Computed values

Tb2Pt9Ge3 (space group C2/c) by DFT-r2SCAN → atomic volume 16.8 Å³ per atom
Bi2Sn2Te2S3 (space group P-3m1, trigonal) by r2SCAN+rVV10 → incompressibility 37 GPa